Calculated properties

Crystal; Space group; Case; Functional; Atomic volume [A^3/atom]
NaYCr3O8; P3m1; -; PBE+U; 12.0
KAgBrI; R3m; at a pressure of 1 GPa; MACE-MPA-0+D3(BJ) (machine-learned potential); 30.5